First-principles data

| Crystal | Symmetry | System | Functional | Distance from the Y atom to its nearest neighbour, O (charge +1) [Å] | Displacement of the Y atom from the lattice site (charge +1) [Å] |
|---|---|---|---|---|---|
| ordered Mg₀.₅Zn₀.₅O | Pmc2₁ | yttrium dopant on a magnesium site, an ordered alloy | HSE06 hybrid DFT | 2.12 | 0.09 |